First-principles data

rhombohedral V₃Na₂Br₈ (R3̄m); HSE; magnitude of the largest V magnetic moment within atomic spheres 2.59 μB
tetragonal Ir₂NbTaSr (I4̄m2); r²SCAN; volume 21.3 Å³/atom